1. PbPtAs$_2$ in No. 160, under 4 GPa: PBEsol lattice constant a 3.985 Å, lattice constant c 21.61 Å, density 9.255 g/cm³, mean distance to the nearest neighbour 2.459 Å, mean distance from the Pt site to its 4 nearest neighbours 2.388 Å
2. Zr$_4$Al$_2$SbP in No. 6: PBE density of states within about 0.2 eV of the Fermi level 0.336 states/eV per atom
3. TaPBr in P-6m2: PBE (remark: doubtful: it includes the strain energy of another functional's geometry) formation energy -0.24 eV per atom
4. ScTaO4 in Cmc21, +1.2% uniaxial strain along [100]: LDA theoretical band gap 3.56 eV
5. MoCu in No. 166: PBE formation energy 0.34 eV per atom
6. ZrTiSe$_4$ in No. 10, (100) biaxial strain, ε = +2.4%: r2SCAN+D3(BJ) longest distance from Zr to its first shell of neighbours 2.691 Å, strain normal to the (100) plane -1.271 %
7. InBPAs in Pmm2: r2SCAN (remark: without LO-TO splitting) highest zone-center phonon 614 cm⁻¹
8. Li6BiSbO8 in P2: PBEsol theoretical smallest direct gap 2.026 eV
9. LaAl2Ge2 in P-3m1: PBE (remark: without LO-TO splitting) highest zone-center phonon 277 cm⁻¹
10. Mo$_3$NbC$_3$Si in No. 71, same cell size and shape as Ta$_3$NbC$_3$Si: r2SCAN density of states within about 0.2 eV of the Fermi level 0.735 states/eV per atom
11. titanium bismuth scandium oxide (TiBiSc2O6) in #155, under 6 GPa: AM05+U magnetic moment 0.08 μB per atom
12. 2H-WSe$_2$ in No. 194, -3.6% axial strain along [0001] at fixed cross-section: GW (G0W0 from PBE) (remark: doubtful) theoretical band gap 0.95 eV; vs measured: WSe2 (P63/mmc): band gap 1.2 eV (n-type)
13. Co$_8$PN in No. 111: PBEsol density of states within about 0.2 eV of the Fermi level 1.077 states/eV per atom, spin polarisation near the Fermi level -27.95 %, largest spin moment on one atom 1.137 μB
14. Sc$_2$AlSb$_3$ in No. 187: PBEsol volume 24.5 Å³ per atom
15. LaYAl$_2$O$_6$ in No. 121, under uniaxial strain of -1.5% in the [001] direction: PBEsol electron effective mass 0.63 electron masses
16. Mn3Co3Al2N2 in Pmmm, on the lattice of Mn3Co3Ga2N2: PBE magnetic moment 0.15 μB per atom